Calculated properties

Compound & Symmetry & System & lab value & Method & Calculated bandgap [eV] \\
\hline
MgLaCuP2 (magnesium lanthanum copper phosphide) & P3m1 & -0.8% biaxial strain in the (11-20) plane & - & r2SCAN+SOC & 0.71 \\
CsLiSnBr5Cl & P1 & - & - & HSE & 3.27 \\
intermetallic HfWCu4 & F-43m & - & - & GGA-PBEsol & 0.00 \\
zinc-blende beryllium selenide & F-43m & +3% biaxial strain in the (001) plane, other dimensions held & unstrained BeSe (adamantine, F-43m): band gap 4.3 eV (300 K) & GLLB-SC & 4.18 \\